DFT results

We ran HSE06 on Hf on Al's site next to Mg on Al's site in α-Al2O3 [R-3c] (in its lowest form at each charge) (remark: not checked against measurements) and found that its transition level above valence band (+1/0) is 0.38 eV, its pressure coefficient of the transition level's height above the valence band (+1/0) is -7 meV/GPa and its pressure coefficient of the transition level's depth below the conduction band (+1/0) is 58 meV/GPa.
We ran dielectric-dependent range-separated hybrid r2SCAN on free-standing 1T-PtSe2 monolayer with Ni replacing Pt beside a V_Se (remark: such values missed their lab check) and found that its transition level above valence band (-1/-2) is 2.72 eV, its transition level below conduction band (-1/-2) is -0.24 eV and its transition level relative to the vacuum level (-1/-2) is -3.73 eV.
We ran DD-RSH-CAM on Fe on Si's site in Si2CN4 [Aea2] (remark: less sure for a partly filled d or f shell; this method missed its lab check) and found that its transition level above valence band (+1/0) is 0.91 eV, its transition level below conduction band (+1/0) is 6.55 eV, its transition level above valence band (0/-1) is 1.64 eV, its transition level below conduction band (0/-1) is 5.82 eV, its transition level above valence band (-1/-2) is 5.06 eV and its transition level below conduction band (-1/-2) is 2.39 eV.
When a substitutional Te impurity at the O site (Te_{O}) in c-In2O3 (total magnetic moment 1 μB for q = +3 and 0 μB for q = +2, metastable configuration at q = +3) is calculated with HSE06 (remark: it has rearranged away from the named sites; one charge is never the lowest (negative U)), the transition level above valence band (+3/+2) is 0.74 eV and the transition level below conduction band (+3/+2) is 1.86 eV.
We ran DD-r2SCAN on Sn on C's site next to interstitial C in C [Fd-3m] (in its lowest form at each charge) (remark: depends on the cell's size; the spin is unsure) and found that its transition level above valence band (0/-1) is 3.27 eV, its pressure coefficient of the transition level's height above the valence band (0/-1) is 2 meV/GPa and its pressure coefficient of the transition level's depth below the conduction band (0/-1) is 4 meV/GPa.
We ran DD-r2SCAN on a complex of substitutional C and substitutional As (C_{Ge}–As_{Ge}) in α-Ge (net magnetization 0 μB (q = +1), 1 μB (q = 0)) (remark: the pair isn't bound at some charges) and found that its transition level above valence band (+1/0) is 0.24 eV and its transition level below conduction band (+1/0) is 0.47 eV.
When a substitutional Au impurity at the Ge site (Au_{Ge}) in alpha-quartz GeO2 [#152] is calculated with HSE06 (remark: spin-orbit coupling matters here, and is left out; less sure for a partly filled d or f shell; the host's gap may be too narrow), the transition level above valence band (0/-1) is 2.35 eV and the transition level below conduction band (0/-1) is 3.24 eV.
When O on F's site in CaF2 [Fm-3m] (net spin 1 μB at charge +2 and 0 μB at charge +1) is calculated with HSE06, the transition level above valence band (+2/+1) is 0.89 eV and the transition level below conduction band (+2/+1) is 8.56 eV.
When a complex of substitutional Zn and substitutional Sb (Zn_{Si}–Sb_{Si}) in diamond cubic Si [#227] (minimum-energy configuration at every charge state) is calculated with HSE06, the transition level above valence band (0/-1) is 0.31 eV, the pressure coefficient of the transition level's height above the valence band (0/-1) is -4 meV/GPa and the pressure coefficient of the transition level's depth below the conduction band (0/-1) is -13 meV/GPa.
When a complex of H at an interstitial site and a substitutional S impurity at the As site (H_{i}–S_{As}) in CuAu-I ordered In0.5Ga0.5As [#115] (atomically ordered alloy, global-minimum geometry for each charge state q) is calculated with r2SCAN (remark: the pair may not be bound; not checked against measurements), the transition level above valence band (+2/0) is 0.07 eV, the pressure coefficient of the transition level's height above the valence band (+2/0) is -32 meV/GPa and the pressure coefficient of the transition level's depth below the conduction band (+2/0) is 128 meV/GPa.
When a complex of a substitutional Y impurity at the Hf site and a substitutional La impurity at the Hf site (Y_{Hf}–La_{Hf}) in HfSiO4 [#141] (minimum-energy configuration at every charge state) is calculated with DD-r2SCAN (remark: not checked against measurements), the transition level above valence band (0/-1) is 1.19 eV, the pressure coefficient of the transition level's height above the valence band (0/-1) is -8 meV/GPa and the pressure coefficient of the transition level's depth below the conduction band (0/-1) is 32 meV/GPa.
We ran r2SCAN+rVV10 with spin–orbit coupling on an adatom of Si on free-standing monolayer 1T-SnS2 (remark: depends on the cell's size; at one charge the adatom has sunk in, nearly as a split interstitial; the same atoms are lower as another defect; such values missed their lab check) and found that its transition level above valence band (0/-1) is 2.53 eV, its transition level below conduction band (0/-1) is -0.57 eV and its transition level relative to the vacuum level (0/-1) is -4.58 eV.